DFT results

Ca2CoLa4Ni3 [#8], -2% biaxial strain in the (001) plane
functional: HSE06
theoretical E_g: 0.00 eV

GePb3S3Se [#47]
functional: HSEsol
remark: doubtful: the gap is so narrow that the bands may be crossed or inverted
theoretical E_g: 0.06 eV

AgNbZr [#107]
functional: PBEsol+DMFT
theoretical E_g: 0.00 eV

As4Ga3In4P3 [#160]
functional: r²SCAN
theoretical E_g: 0.33 eV